Computed values

We ran PBE+U on VMn5O8 [C2/m] and found that its magnetization M is 0.36 μ_B/atom.
We ran PET-OMAD-S (machine-learned potential) on ordered Ga0.75Al0.25Sb [P3m1] (+1.5% [1-100]/[11-20] shear strain) and found that its strain energy is 0.449 meV/atom and its shear stress τ is 0.357 GPa.
When Sr3Tc2O8 [R-3m] is calculated with HSE03, the computed VBM–CBM gap is 0.00 eV.
We ran PBE on Pt3Ni5Si8 [Cm] and found that its average volume per atom is 13.5 A^3/atom.
When ZnSiN2 [P3m1] (-1% axial strain in the [0001] direction) is calculated with PBE, the average electron effective mass is 0.22 m_0.
When PbZn2PSb [P4mm] (at 3 GPa) is calculated with revTPSS, the mean density of states in a window of roughly ±0.2 eV centred on EF is 0.408 states/eV per atom.
We ran PBE+D3(BJ) on TiSnTe4 [P3m1] (under an applied pressure of 1.5 GPa) and found that its computed VBM–CBM gap is 0.00 eV.
When GeTiO4 [P-3m1] (+2.25% uniaxial strain along [11-20]) is calculated with rigid-ion Morse (force field), the strain energy is 2.826 meV/atom and the tension-positive uniaxial stress is 1.828 GPa.
We ran r2SCAN on Ni4Sb3S5 [R3] (in the unit cell of Ni4As3S5) and found that its mean density of states in a window of roughly ±0.4 eV centred on EF is 0.473 states/eV per atom.
When Ga2AlN3 [P3m1] is calculated with PET-OMAD-S (machine-learned potential), the average volume per atom is 11.1 A^3/atom.
We ran PBEsol on Cs2MgH2F2 [I4/mmm] (-1.5% axial strain in the [001] direction) and found that its ⟨ε⊥⟩ is 0.251 %.
We ran PBEsol on Nb4MnC2S4 [P2/m] (+1% uniaxial strain along [100]) and found that its mean density of states in a window of roughly ±0.4 eV centred on EF is 0.450 states/eV per atom, its spin polarization ratio near the Fermi energy is -12.87 %, its maximum site-projected spin moment is 1.597 μ_B, its strain energy is 0.959 meV/atom and its tension-positive uniaxial stress is 2.438 GPa.
When AlV [P-6m2] is calculated with PBEsol, the length of lattice vector a is 2.730 Å, the c-axis lattice parameter is 4.376 Å, the D_calc is 4.580 g/cc, the avg. NN distance rNN is 2.697 Å, the minimum first-shell distance around Al is 2.697 Å and the maximum first-shell Al–neighbour separation r_max is 2.730 Å.
We ran LDA on Ta3SnS8 [Imm2] and found that its mean density of states in a window of roughly ±0.4 eV centred on EF is 0.525 states/eV per atom.
When LiAlTe2 [I-42d] is calculated with r2SCAN, the average volume per atom is 30.1 A^3/atom.
We ran vdW-DF-C09 on ZnCl2 [R-3m] and found that its polycrystalline shear modulus in the Voigt-Reuss-Hill approximation is 18.59 GPa, its VRH-averaged elastic modulus E is 47.12 GPa, its elastic tensor component C11 is 88.12 GPa, its elastic tensor component C12 is 28.32 GPa and its elastic tensor component C13 is 15.11 GPa.